HSE06 predicts that MAX-phase V2CGe(11-20) surface (d_slab = 4.5 Å) (remark: doubtful: it includes the strain energy of another functional's geometry) has a surface energy γ of 2.57 J m⁻².
r2SCAN predicts that HfRh3Ge2(10-10) surface [P63/mmc] (d_slab = 3.7 Å) has a WF of 4.59 eV.
LDA predicts that Co at the Ni position (Co_Ni) (next to 8 Cu and 2 Ni) in YNi3Cu9 [P-1] (1-in-6 replacement) has a near-Fermi-level density of states (DOS, window half-width ≈ 0.4 eV) of 0.587 states/eV per atom, a spin polarization near EF of -13.51 %, a net spin magnetisation per cell of 1.19 μB and a highest spin moment of any atom of 0.963 μB.
r2SCAN gives TiNbCN [P4mm] a near-Fermi-level density of states (DOS, window half-width ≈ 0.4 eV) of 0.407 states/eV per atom.
PET-OMAD-S (machine-learned potential) gives Ba3Zn2Sn2Pb2 [Cm] a Voigt–Reuss–Hill shear modulus of 20.30 GPa, an aggregate Young's modulus Y (VRH) of 50.16 GPa, a frequency of the highest optical mode at Γ in the computed cell of 190.8 1/cm, a ΔE_mix vs. C2/m Ba3Zn2Sn4 and C2/m Ba3Zn2Pb4 of 8.678 meV per atom, a Poisson's ratio from the Hill-averaged bulk and shear moduli of 0.235 and a vL (polycrystal) of 2.947 km/s.
PET-OMat-S (machine-learned potential) gives Mg5PrY2 [Fmmm] a volume per atom of 26.8 A^3/atom.
LDA predicts that PdNi3(11-20) surface [R-3m] (d_slab = 3.9 Å) has a near-Fermi-level density of states (DOS, window half-width ≈ 0.2 eV) of 1.940 states/eV per atom, a spin polarization near EF of -79.26 % and a highest spin moment of any atom of 0.850 μB.
r2SCAN predicts that ZrPd2Ag [P4/mmm] has a formation energy per atom of -0.55 eV per atom.
PBEsol gives Ca3Zn2Si4(001) surface [C2/m] (d_slab = 16.2 Å) a WF of 4.14 eV.
LDA gives Y6NiBr10(010) surface [P-1] (d_slab = 8.1 Å) (remark: doubtful: it includes the strain energy of another functional's geometry) a surface energy γ of 0.16 J m⁻².
BLYP gives Zn at the Al position (Zn_Al) in Ni2AlO4 [I41/amd] (1-in-4 replacement) a near-Fermi-level density of states (DOS, window half-width ≈ 0.4 eV) of 0.469 states/eV per atom, a spin polarization near EF of 90.18 %, a net spin magnetisation per cell of 11.01 μB and a highest spin moment of any atom of 1.119 μB.
WC gives Zr at the Y position (Zr_Y) (6-fold site) in Y5In3 [C2/c] (1-in-20 replacement) (remark: doubtful: the average over energy may be far from the value at the Fermi level itself, and can even change the other way) a near-Fermi-level density of states (DOS, window half-width ≈ 0.4 eV) of 1.028 states/eV per atom.